DFT results

HSE06 with independent particles, at 867 nm run on Cd₄BeTe₅ (I4̄), wavelength: 867 finished: index of refraction at λ = 867 nm (HSE06, if hν is below the direct bandgap) = 2.72, Δn at 867 nm (HSE06 bands, for hν < direct Eg) = 0.014